DFT results

According to LDA on r2SCAN+rVV10 geometries, the short-circuited Mo(110)/Pca2_1-ZrO2(001)/Mo(110) heterostructure (8 cation planes thick, bcc Mo strained to fit the film, abrupt single-domain model, polarization counted from cubic fluorite, with 1/2 O added for each outermost cation at its top interface, polarized toward the top interface) (remark: not checked against measurements) has an electron barrier shift ΔΦe at the upper interface (nonstoichiometric minus stoichiometric) of 0.00 eV.
According to TASK on r2SCAN+rVV10 geometries, the short-circuited Mo(110)/Pca2_1-Hf0.5Zr0.5O2(001)/Mo(110) heterostructure (8 cation planes thick, ordered alloy, bcc Mo strained to fit the film, abrupt single-domain model, polarization counted from cubic fluorite, with Hf in place of all the outermost cations at its top interface, polarized toward the top interface) (remark: not checked against measurements) has an electron barrier shift ΔΦe at the upper interface (nonstoichiometric minus stoichiometric) of 0.03 eV.
According to LDA on r2SCAN+rVV10 geometries, a shorted parallel-plate capacitor made of (0001)-oriented WZ AlN and (111)-oriented, titanium-terminated TiN electrodes (8 cation planes thick, rock-salt TiN strained to fit the film, abrupt single-domain model, with 2/3 N added for each outermost cation at its top interface, polarized toward the top interface) (remark: not checked against measurements; sensitive to spin in the reference capacitor) has an electron barrier shift ΔΦe at the upper interface (nonstoichiometric minus stoichiometric) of 0.49 eV.
According to RPBE on r2SCAN+rVV10 geometries, a short-circuited Ir(111)/Hf0.5Zr0.5O2(111)/Ir(111) capacitor with the film in the ferroelectric Pca2_1 phase (6 cation planes thick, ordered alloy, fcc Ir strained to fit the film, abrupt single-domain model, polarization counted from cubic fluorite, with 1/2 O added and 1/2 H added for each outermost cation at its top interface, polarized away from the top interface) (remark: not checked against measurements) has an electron barrier shift ΔΦe at the upper interface (nonstoichiometric minus stoichiometric) of 0.41 eV.